First-principles data

Calculations on Cr at the Si position (CrSi) in β-trisilicon tetranitride (charge +1, spin 1/2, about Cs symmetry, nucleus: N with 2 Si at 1.76 Å and 1 Cr at 1.79 Å, 1.79 Å from the atom with the most spin) with HSE06 yield an isotropic part of the nitrogen-14 hyperfine tensor of -4.90 MHz, a ¹⁴N anisotropic hyperfine constant b (A∥ = a + 2b) of 3.31 MHz, a ¹⁴N nuclear quadrupole coupling constant of -1.75 MHz, an EFG asymmetry (V_xx − V_yy)/V_zz of 0.02, an integrated spin magnetization in the atom's Voronoi volume of 0.031 electrons and a s contribution to the site's PAW-sphere spin magnetisation of -0.001 electrons.